Computed values

When 33R-silicon carbide (T/K = 600) is calculated with r2SCAN, the median MFP of heat-carrying phonons is 100 nm, the median v_g (heat carriers) is 6.9 km s⁻¹ and the median τ_ph (heat carriers) is 15 ps.
When monoclinic LSO (#14) (T/K = 600) is calculated with r2SCAN, the median MFP of heat-carrying phonons is 20 nm, the median v_g (heat carriers) is 2.7 km s⁻¹ and the median τ_ph (heat carriers) is 6.6 ps.
When LaInS3 (Pnma) (at 300 K) is calculated with r2SCAN, the median MFP of heat-carrying phonons is 17 nm, the median v_g (heat carriers) is 2.4 km s⁻¹ and the median τ_ph (heat carriers) is 6.3 ps.
We ran r2SCAN on Yb2Sn2O7 (Fd-3m) (at 600 K) and found that its median MFP of heat-carrying phonons is 38 nm, its median v_g (heat carriers) is 3.1 km s⁻¹ and its median τ_ph (heat carriers) is 7.5 ps.
When stannite copper cadmium germanium sulfide (T/K = 300) is calculated with r2SCAN, the median MFP of heat-carrying phonons is 110 nm, the median v_g (heat carriers) is 2.4 km s⁻¹ and the median τ_ph (heat carriers) is 42 ps.
We ran r2SCAN on orthorhombic AgO13Sb5 (#63) (T/K = 300) and found that its median MFP of heat-carrying phonons is 8.4 nm, its median v_g (heat carriers) is 2.3 km s⁻¹ and its median τ_ph (heat carriers) is 3.4 ps.
We ran r2SCAN on Cu2ZnSiTe3S (Cm) (at 600 K) and found that its median MFP of heat-carrying phonons is 54 nm, its median v_g (heat carriers) is 2.2 km s⁻¹ and its median τ_ph (heat carriers) is 20 ps.
When Cd2Mn3O8 (C2/m) (at 600 K) is calculated with r2SCAN+U, the median MFP of heat-carrying phonons is 25 nm, the median v_g (heat carriers) is 3.2 km s⁻¹ and the median τ_ph (heat carriers) is 7.6 ps.
When C2H6MnO6P2 (P-1) (at 300 K) is calculated with r2SCAN+rVV10, the median MFP of heat-carrying phonons is 21 nm, the median v_g (heat carriers) is 2.9 km s⁻¹ and the median τ_ph (heat carriers) is 5.3 ps.
When orthorhombic Co3CuS8Sn2 (#44) (T/K = 600) is calculated with r2SCAN, the median MFP of heat-carrying phonons is 52 nm, the median v_g (heat carriers) is 3.0 km s⁻¹ and the median τ_ph (heat carriers) is 16 ps.
When half-Heusler RhSbTh (T/K = 600) is calculated with r2SCAN+rVV10, the median MFP of heat-carrying phonons is 8.8 nm, the median v_g (heat carriers) is 2.1 km s⁻¹ and the median τ_ph (heat carriers) is 3.8 ps.
We ran r2SCAN on tetragonal ordered Mg0.5Hg0.5SiAs2 (#82) (T/K = 600) and found that its median MFP of heat-carrying phonons is 17 nm, its median v_g (heat carriers) is 1.9 km s⁻¹ and its median τ_ph (heat carriers) is 8.6 ps.
We ran r2SCAN on hexagonal NaNbSe2 (#194) (T/K = 300) and found that its median MFP of heat-carrying phonons is 26 nm, its median v_g (heat carriers) is 2.4 km s⁻¹ and its median τ_ph (heat carriers) is 13 ps.
We ran r2SCAN on hexagonal Ga2P2Sr (#194) (T/K = 300) and found that its median MFP of heat-carrying phonons is 50 nm, its median v_g (heat carriers) is 2.8 km s⁻¹ and its median τ_ph (heat carriers) is 20 ps.
We ran r2SCAN+rVV10 on monoclinic AgCuIn2Se2Te2 (#5) (T/K = 300) and found that its median MFP of heat-carrying phonons is 72 nm, its median v_g (heat carriers) is 1.7 km s⁻¹ and its median τ_ph (heat carriers) is 42 ps.
When tetragonal B2Mo3 (#127) (T/K = 600) is calculated with r2SCAN, the median MFP of heat-carrying phonons is 32 nm, the median v_g (heat carriers) is 2.6 km s⁻¹ and the median τ_ph (heat carriers) is 13 ps.